At the HSE06 hybrid DFT level, a neutral zinc vacancy in Hg2O3Zn (space group Cmc21, orthorhombic) (supercell of 36 atoms) shows a calculated energy separation between the highest filled and lowest empty states of 0.137 eV and a maximum local spin moment of 0.540 μB.

At the HSE06 hybrid DFT level, a neutral antimony vacancy (site 2 of 6) in ordered In0.875Ga0.125Sb (space group Pmm2, orthorhombic) (supercell of 32 atoms) shows a calculated energy separation between the highest filled and lowest empty states of 0.000 eV.